1. loss of the N(CH₃)₂ ligand from Nb(N(CH₃)₂)* to give Nb* + N(CH₃)₂* on the Si termination of NbSi₂(10-12): harmonic transition-state theory on RPBE//rev-vdW-DF2 log10 of the forward rate constant in s⁻¹ (200 °C) -2.1, log10 of the forward rate constant in s⁻¹ (300 °C) 0.3, log10 of the forward rate constant in s⁻¹ (400 °C) 2.0
2. CH₃NH₂* → CH₂NH₂* + H* on Ru(10-15): harmonic transition-state theory on optB88-vdW//rev-vdW-DF2 (remark: the same calculation in rev-vdW-DF2 missed its lab check on barriers) log10 of the forward rate constant in s⁻¹ (200 °C) 7.3, log10 of the forward rate constant in s⁻¹ (300 °C) 8.1, log10 of the forward rate constant in s⁻¹ (400 °C) 8.6, log10 of the backward rate constant in s⁻¹ (300 °C, per site at unit coverages) 4.2, log10 of the reaction probability per collision from the gas (300 °C) 0.0